Simulation summary

Al3In2PdY3 [P-62m], (10-10)-oriented surface, slab thickness = 6.2 Å; vdW-DF3-opt2; calculated E_g: 0.00 eV
AlGa3Sb4O16 [C2]; PBEsol; calculated E_g: 1.41 eV
VZr3N4 [Pm-3m]; v2-sregTM (remark: not the ground state); calculated E_g: 0.00 eV
WTi2ZrC4 [C2/m]; HSE06; calculated E_g: 0.00 eV
IrRuBaAs2 [I-4m2], (100)-oriented surface, slab thickness = 6.1 Å; PBEsol; calculated E_g: 0.00 eV
Pd6Pt2V [Fmmm], (100)-oriented surface, slab thickness = 3.8 Å; PBEsol; calculated E_g: 0.00 eV
Zr4ScN4 [I4/m], (001)-oriented surface, slab thickness = 4.5 Å; PBEsol; calculated E_g: 0.00 eV
CuAuZr [I4mm], (100)-oriented surface, slab thickness = 8.5 Å; r²SCAN; calculated E_g: 0.00 eV
K3NbSe2Te2 [Fmm2], (110) surface, 16.2 Å film; HSE06; calculated E_g: 2.12 eV
In3P2Sb [Cmc21], (110)-oriented surface, slab thickness = 8.4 Å; HSE06; calculated E_g: 1.90 eV
Ag2GeS2Se [Cmc21]; PBEsol; calculated E_g: 0.29 eV
AlGa3InP5 [Imm2], (100)-oriented surface, slab thickness = 3.9 Å; HSE06; calculated E_g: 2.39 eV
Sn4PbSe5 [C2/m], (100)-oriented surface, slab thickness = 18.3 Å; PBEsol (remark: doubtful: the cells may differ in a second way, such as a distortion that only some of them made, so their differences needn't come from the stated change); calculated E_g: 0.00 eV
Ni4TiHf3Si4 [P-43m]; PBEsol; calculated E_g: 0.71 eV
AgBaP [P63/mmc], (11-20)-oriented surface, slab thickness = 11.1 Å; HSE06; calculated E_g: 0.81 eV
CdNa2SiSe4 [I-4]; OFR2; calculated E_g: 2.19 eV
GaAl3NPAs2 [Cm]; r2SCAN0; calculated E_g: 2.23 eV
ZnHf3O [Cmcm], (110)-oriented surface, slab thickness = 9.6 Å; vdW-DF3-opt1; calculated E_g: 0.00 eV
In2AuPd [P4/mmm]; HSE06; calculated E_g: 0.00 eV
WNbGe4 [C2/m], (110)-oriented surface, slab thickness = 12.4 Å; LDA; calculated E_g: 0.00 eV
Cr8V3Ti [P-4m2]; PBEsol; calculated E_g: 0.00 eV
BiRhCa [Pnma], (100)-oriented surface, slab thickness = 10.9 Å; PBEsol; calculated E_g: 0.00 eV
Cu5Ag [P4/mmm]; HSE06; calculated E_g: 0.00 eV
HgMgTeSe [Pm]; HSE06; calculated E_g: 1.17 eV